1. zinc-blende ZnS(110) with one H<sub>2</sub>S per top-layer Zn, one third dissociated to SH + H, surface S atom (bonded to 3 Zn, and to Zn of the adsorbate; 2.0 Å below the adsorbate-free surface's top heavy atom) beside the adsorbed product of the step S-H* + ZnEt2 → S-ZnEt* + C2H6, coverage 0.82 × 10¹⁴ cm⁻²: HSE06 ΔSCF on r²SCAN+rVV10 geometries (remark: its lab check passed, but had no case like this; the surface is metastable, as it has a lower form; the product may have lower forms) core-level S 2p3/2 binding energy (from the vacuum level of the adsorbate-free surface, calibrated to one measured line) 166.34 eV, core-level S 2p3/2 binding-energy shift (relative to the substrate's own line) -0.02 eV
2. F-terminated monoclinic HfO<sub>2</sub>(001) (7.6 bridging F/nm²), S atom (bonded to H and C, and to Hf of the surface; donating an H bond to O) of intact adsorbed EtSH, coverage 0.95 × 10¹⁴ cm⁻²: r²SCAN ΔSCF on r²SCAN+rVV10 geometries (remark: its lab check passed, but had no case like this; one of several forms of this termination; the surface is metastable, as it has a lower form) core-level S 2p3/2 binding energy (from the vacuum level of the adsorbate-free surface, calibrated to one measured line) 169.14 eV